Computed values

Q: What does r²SCAN + spin-orbit coupling give for LiBrF4 [I-4]?
A: The bandgap (r2SCAN, SOC included) is 3.82 eV.

Q: What does HSE06 give for Mn2TiTe4 [C2/m]?
A: The theoretical energy band gap is 0.00 eV.

Task: estimate the HSE06 result for SrLaAuGe [F-43m].
Answer: theoretical energy band gap 0.00 eV

Task: estimate the r²SCAN+rVV10 result for K3Ag2Cl7 [I4/mmm].
Answer: E_form -1.48 eV/atom